First-principles data

| crystal | symmetry | system | functional | remark | result |
|---|---|---|---|---|---|
| InPO4 (indium phosphate) | No. 141 | neutral V_{P}, supercell size: 36 atoms | DFT-LDA | - | cell spin magnetic moment 1 μB; largest single-site spin moment (m_max) 0.570 μB |
| MoPd3 | I4/mmm | neutral Mo vacancy, 36-atom cell, Mo-rich | PET-OMat-S (machine-learned potential) | - | ΔEf 0.8 eV |
| Ti2CuPt2 | No. 42 | - | DFT (PBEsol) | - | atomic volume 14 Å^3/atom |
| Pt3Cu(10-10) surface | No. 166 | 6.3 Å thick | HSE06 hybrid DFT | - | N(E) within ~0.2 eV of EF 0.726 states/eV per atom |
| NbFe4B2(100) surface | No. 65 | 8.4 Å thick | r2SCAN meta-GGA | - | N(E) within ~0.2 eV of EF 0.733 states/eV per atom; spin polarisation near the Fermi level -30.01 %; largest single-site spin moment (m_max) 2.834 μB |
| MgY2O4 | No. 74 | neutral V_{Mg}, supercell size: 28 atoms | DFT (PBEsol) | - | cell spin magnetic moment 2 μB; largest single-site spin moment (m_max) 0.423 μB |
| MgGaNO | Pca21 | (100) surface, 8.4 Å film | SOGGA | - | E_vac − E_VBM 5.0 eV |
| Cd3HgS3Se | No. 38 | As_{Se}, 1 out of 4 | r2SCAN meta-GGA | - | a 4.160 Å; length of lattice vector b 8.430 Å; c-axis lattice parameter 12.02 Å; ⟨d⟩ from the doped site to its 4 NNs 2.585 Å; atomic volume change ΔΩ/Ω0 -0.170 % |
| Ga6NP4As | No. 146 | - | r2SCAN+D3(BJ)-ATM | - | conduction-band effective mass 0.12 m_e |
| ZnMoN2 | P63/mmc | - | DFT (PBEsol) | - | lowest ω_opt(Γ) (< 0 if imaginary) 67.28 1/cm |
| TiMoAl2 | No. 44 | - | r2SCAN+SOC | - | N(E) within ~0.2 eV of EF 0.658 states/eV per atom; mean Fermi velocity ⟨vF⟩ 2.772 10⁵ m/s |
| Ni2Au3CuSn6 | No. 162 | - | AM05 | - | N(E) within ~0.4 eV of EF 0.406 states/eV per atom |
| TiWAl6 | No. 12 | - | SCAN | - | N(E) within ~0.4 eV of EF 0.265 states/eV per atom |
| NiPt | - | slab cut parallel to the (001) plane, approx. thickness 8 Å, Co instead of the outermost Ni | r2SCAN meta-GGA | - | N(E) within ~0.2 eV of EF 1.012 states/eV per atom; spin polarisation near the Fermi level -69.45 %; largest single-site spin moment (m_max) 2.251 μB |
| MgTiCuIn(110) surface | No. 99 | 6.4 Å thick | HSE06 hybrid DFT | - | work function Φ 3.9 eV |
| BaCoAuP | No. 129 | - | SevenNet-l3i5 (machine-learned potential) | - | isotropic shear modulus μ (Hill approximation) 24.34 GPa; Young's modulus (Voigt–Reuss–Hill average) 64.56 GPa; C11 131.0 GPa; C12 43.46 GPa; C13 36.65 GPa; C33 79.71 GPa |
| 9R-barium ruthenate | - | Sb_{Ru} (site 1 of 2), 1 out of 6 | optPBE-vdW | - | N(E) within ~0.4 eV of EF 0.534 states/eV per atom |
| FePd2Ni7 | P2/m | - | r2SCAN meta-GGA | - | N(E) within ~0.4 eV of EF 0.995 states/eV per atom; spin polarisation near the Fermi level -70.43 %; largest single-site spin moment (m_max) 3.157 μB |
| ZrSnS3Se | Pmn21 | neutral Sn interstitial, 24-atom cell, from the pure elements | HSE06+D3(BJ) | doubtful: it includes the strain energy of another functional's geometry | ΔEf -0.6 eV |
| Sr2ZnPAs | P21/m | - | PBEsol+D3(BJ) | doubtful: it includes the strain energy of another functional's geometry | E_form -0.9 eV atom⁻¹ |
| Fe9Ge(010) surface | No. 12 | 7.9 Å thick | MACE-MPA-0 (machine-learned potential) | - | γ_surf 2.3 J m⁻² |
| Sr2Sb2O2S3 | No. 12 | - | HSE06 hybrid DFT | - | a 13.03 Å; length of lattice vector b 3.891 Å; c-axis lattice parameter 9.533 Å; density ρ 4.590 g/cm3; average nearest-neighbor distance ⟨dNN⟩ 2.321 Å; β angle of the conventional unit cell 125.0 ° |
| MnB2 (manganese diboride) | No. 191 | Br_{B}, 1 out of 16 | DFT (PBEsol) | - | N(E) within ~0.4 eV of EF 0.451 states/eV per atom; spin polarisation near the Fermi level -10.43 %; cell spin magnetic moment 2.632 μB; largest single-site spin moment (m_max) 2.727 μB |
| Al5B2P2As5 | No. 160 | Si_{Al} (site 2 of 5), 1 out of 15 | r2SCAN meta-GGA | - | a 3.796 Å; c-axis lattice parameter 65.61 Å; ⟨d⟩ from the doped site to its 4 NNs 2.343 Å; atomic volume change ΔΩ/Ω0 -0.601 % |
| B82-Zr2Al | No. 194 | - | r2SCAN-L | - | atomic volume 20 Å^3/atom |
| Sc2In2GaN5 | No. 166 | neutral Ga_{Sc}, 30-atom supercell, elemental reference states | PET-OMAD-S (machine-learned potential) | - | ΔEf 4.1 eV |
| ordered CoIn0.2Al0.8(110) surface | No. 123 | 6.0 Å thick | r2SCAN meta-GGA | - | γ_surf 2.2 J m⁻² |
| Co2AgAl2 | No. 139 | - | r2SCAN meta-GGA | - | N(E) within ~0.4 eV of EF 0.577 states/eV per atom; spin polarisation near the Fermi level -49.94 %; largest single-site spin moment (m_max) 1.453 μB |
| Zr5TaRu8Al2 | No. 10 | - | PET-OMat-S (machine-learned potential) | - | B0 190 GPa |
| Sb8Se3 | No. 12 | - | r2SCAN+D3(BJ) | - | a 7.277 Å; length of lattice vector b 4.205 Å; c-axis lattice parameter 21.08 Å |
| CaAgBi(10-10) surface | No. 186 | 12.5 Å thick | PET-OMAD-S (machine-learned potential) | - | γ_surf 0.8 J m⁻² |
| ZnY2GeN4 | No. 42 | - | TPSSh | - | computed bandgap energy 1.4 eV |